DFT results

Formula & Space group & System & Method & Remark & Vacuum work function [eV] \\
\hline
Cu4P2Y & P42/mnm, No. 136 & (001)-oriented surface, slab thickness = 5.6 Å & PBEsol & - & 4.28 \\
Ba2MgSr8 & C2/m, No. 12 & (001)-oriented surface, slab thickness = 8.7 Å & HSE12s & - & 2.67 \\
BaPdGa & - & (110) film, about 10 Å thick (on the ordered crystal's own axes), with Ca for the outermost Ba & WC & - & 2.10 \\
La2Rh2Pd & Immm & (100) surface, 9.1 Å film & PBEsol & - & 3.16 \\
MoV11 & Immm, No. 71 & (001)-oriented surface, slab thickness = 19.0 Å & r2SCAN & - & 4.88 \\
Pd4Ti & I4/m, No. 87 & (001)-oriented surface, slab thickness = 7.7 Å & BLYP & - & 4.47 \\
Ag2Al & C2/c & (100) surface, 14.2 Å film & BEEF-vdW & - & 4.40 \\
CaRh2Ge2 & P4/nmm & (100) surface, 4.2 Å film & SOGGA & - & 3.94 \\
MgZr2 & C2/m & (10-11) surface, 13.7 Å film & r2SCAN+SOC & - & 3.76 \\
Sc4SeTe4 & C2/m, No. 12 & (110)-oriented surface, slab thickness = 15.1 Å & PBEsol & - & 3.76 \\
Ta6VFe & I4/mmm & (100) surface, 11.2 Å film & r2SCAN & - & 4.74 \\
AuCaGa & C2/m, No. 12 & (100)-oriented surface, slab thickness = 7.7 Å & PBEsol & - & 2.93 \\
NTa3Zn2 & P4132, No. 213 & (001)-oriented surface, slab thickness = 6.9 Å & PBEsol & - & 4.11 \\
Ge3NiPt2Ti3 & P3m1, No. 156 & (11-20)-oriented surface, slab thickness = 6.2 Å & N12-SX & doubtful & 4.09 \\
AuNiSb & F-43m, No. 216 & (110)-oriented surface, slab thickness = 8.5 Å & PBEsol & - & 4.80 \\
Fe7Co2 & P-3m1 & (0001) surface, 21.8 Å film & LDA & - & 4.29 \\
Nb5Cr4Al & P4/mmm & (110) surface, 8.8 Å film & PBEsol & - & 4.64 \\
Ta2MoO6 & P42/mnm & (001) surface, 8.5 Å film & PBEsol & - & 3.92 \\
Nb4Sn2V & R-3m, No. 166 & (0001)-oriented surface, slab thickness = 13.1 Å & HSE06 & - & 4.12 \\
1T-CrTe2 & P-3m1 & sheet, 1 layer & LDA & doubtful & 5.30 \\
WMo10 & C2/m & (100) surface, 4.8 Å film & r2SCAN & - & 4.18 \\
GeRuSi & P4/nmm, No. 129 & (001)-oriented surface, slab thickness = 10.7 Å & PBEsol & doubtful & 4.72 \\
Ca3Ge4Zn2 & C2/m, No. 12 & (110)-oriented surface, slab thickness = 11.7 Å & HSE06 & - & 3.28 \\
cobalt digermanide & C2/m, No. 12 & (100)-oriented surface, slab thickness = 7.2 Å & HISS & - & 4.78 \\
AgCuHfIn & - & (110) surface slab, film thickness ~14 Å & r2SCAN & - & 4.37 \\
AuGaZr & Pnma, No. 62 & (110)-oriented surface, slab thickness = 3.4 Å & PBEsol & - & 4.17 \\
As2Pd7Sc & I4/mmm, No. 139 & (100)-oriented surface, slab thickness = 4.0 Å & HISS & - & 4.45 \\
In2Pd2Zn & - & (100) surface slab, ≈10-Å-thick layer with the outermost In substituted by Mg, indices in the ordered crystal's lattice basis & HISS+SOC & - & 3.83 \\
NpH2 & Fm-3m & (111) surface, 5.9 Å film & rVV10 & not the ground state & 3.46 \\
Ir2MgSn2 & - & (10-10) surface slab, ≈12-Å-thick layer with the outermost Ir substituted by Co, indices in the ordered crystal's lattice basis & HSE06 & doubtful & 4.37 \\
B5PAs3Sb & R3m & (11-20) surface, 5.1 Å film & PBEsol & - & 5.47 \\
CTiZr & C2/m, No. 12 & (001)-oriented surface, slab thickness = 10.8 Å & r2SCAN & - & 3.22 \\